LAK on r²SCAN geometries run on amorphous In-Zn-O with In:Zn = 1:3, Zn atom (bonded to 4 O; 3.68 Å from the defect) at an O vacancy (charge +2; the missing O was bonded to 3 In and 1 Zn; nearest metals Zn at 1.7 Å, In at 2.6 Å, In at 2.7 Å, In at 2.8 Å and Zn at 3.2 Å) (remark: such values missed their lab check; a learned potential made the glass; includes a lasting rearrangement of the glass) finished: nuclear quadrupole coupling constant C_Q of ⁶⁷Zn = 17.1 MHz